Simulation summary

ordered PbS₀.₇₅Se₀.₂₅ [R-3m], (11-20) slab, slab thickness = 10.5 Å by PBEsol -> γ_surf 0.53 J m⁻²
B₂AsSb [R3m], (11-20) slab, slab thickness = 8.9 Å by LDA (remark: doubtful: it includes the strain energy of another functional's geometry) -> γ_surf 1.51 J m⁻²
HInO₂ [Pmn2₁], (100) slab, slab thickness = 10.0 Å by PBE+D4 (remark: doubtful: it includes the strain energy of another functional's geometry) -> γ_surf 1.34 J m⁻²
V₅S₄ [I4/m], (110) slab, slab thickness = 12.5 Å by r2SCAN (remark: doubtful: it includes the strain energy of another functional's geometry) -> γ_surf 0.97 J m⁻²